Calculated properties

Calculations on titanium-site molybdenum in L12 titanium trialuminide in Pm-3m, #221 (1 out of 8) with optPBE-vdW yield a density of states within about 0.4 eV of the Fermi energy of 0.602 states/eV per atom. With PBEsol+SOC, we obtain for NaBa3Ta2O9 in P-3m1, #164 a density of states within about 0.4 eV of the Fermi energy of 0.654 states/eV per atom.